{"formula": "monoclinic HfO2", "case": "V(O)-Nb(Hf), charge 0, spin 1/2, on the O site with 4 Hf at a mean 2.20 Å, about C1 symmetry, nucleus: Hf with 7 O at 2.04 to 2.24 Å, 3.4 Å from the atom with the most spin", "xc": "HSE06", "remark": "hardly checked against measurements for such a metal; the isotropic part lacks core polarization", "isotropic ¹⁷⁷Hf hyperfine coupling a [MHz]": 13.6, "axial ¹⁷⁷Hf hyperfine coupling b (A∥ = a + 2b) [MHz]": 0.29}